Simulation summary

Formula & Symmetry & Case & Method & Remark & Result \\
\hline
LiAg2SbS4 & I-4 & -1% uniaxial strain along [110] & GGA-PBEsol & without LO-TO splitting & maximum zone-center phonon frequency (no LO-TO splitting) 368 1/cm \\
NiGe & P213 & - & HSEsol & without LO-TO splitting & maximum zone-center phonon frequency (no LO-TO splitting) 261 1/cm \\
Sr$_2$SCl$_2$ & P$\bar{3}$m1 & - & CAM-B3LYP & - & theoretical VBM–CBM gap 7.79 eV \\
VMo$_2$TaS$_8$ & Pmm2 & sheared by +4.5% between the [010] and [100] axes & LDA & - & average DOS within approximately ±0.4 eV of the Fermi level 0.533 states/eV per atom; total energy per atom referenced to zero strain 1.422 meV per atom; shear stress 0.534 GPa \\
Y$_4$Fe$_4$BC$_3$ & I4mm & - & LDA & doubtful: it includes the strain energy of another functional's geometry & heat of formation -0.33 eV per atom \\
TaPtAl & F$\bar{4}$3m & uniaxial strain ∥ [110]: -2.4% & r²SCAN & - & total energy per atom referenced to zero strain 7.839 meV per atom; stress along the uniaxial loading direction (positive for tension) -5.596 GPa \\
GaAl$_2$P$_3$ & I$\bar{4}$m2 & biaxially strained by -2% in the (001) plane & r²SCAN & - & strain along the (001) plane normal 1.860 % \\
Ba$_4$N$_2$FCl & R$\bar{3}$m & - & PET-MAD-S 1.6 (machine-learned potential) & - & elastic constant C$_{44}$ 25.94 GPa; Poisson's ratio (Hill) 0.268; speed of sound (longitudinal, polycrystalline) 3.896 km s⁻¹; transverse elastic wave velocity in the polycrystal 2.193 km s⁻¹; θ$_D$ from elastic constants 246.9 K \\
LiZr3 & Pmmn & - & SCAN & - & average DOS within approximately ±0.2 eV of the Fermi level 0.998 states/eV per atom \\
Sn$_2$GeS$_3$Se$_3$ & P3m1 & - & r2SCAN+D3(BJ) & - & frequency of the lowest Γ-point optical mode (negative values denote imaginary frequencies) 19.51 1/cm \\
Fe$_2$IrAl$_3$ & P4/mmm & - & GGA-PBEsol & - & net magnetic moment μ 0.18 μB per atom \\
Al$_3$BP$_4$ & Amm2 & at the lattice parameters of Ga$_3$BP$_4$ & HSE & - & theoretical VBM–CBM gap 1.69 eV \\
CuPt$_4$Al$_5$ & P4/m & - & TM & - & heat of formation -0.77 eV per atom \\
Mo5RuAgAl & Pmm2 & - & GGA-PBEsol & - & bulk modulus 245 GPa \\
strontium zirconium oxide (SrZrO$_3$) & P2$_1$/m & - & GGA-PBEsol & - & mean electronic dielectric constant ε$_∞$ 3.315; directionally averaged long-wavelength refractive index 1.821 \\
Ag$_2$ScAlO$_4$ & P$\bar{3}$m1 & SL with (m, n) = (1, 1) & GGA-PBEsol & - & Hill shear modulus 46.83 GPa; Hill-averaged Young's modulus 127.2 GPa; maximum phonon frequency at Γ (simulation cell) 708.9 1/cm; Poisson's ratio (Hill) 0.358 \\